CrPt3 (P63/mmc), spins up-down-up-down by PBEsol (remark: doubtful) => ΔE relative to the FM-initialised state 7.333 meV per Cr atom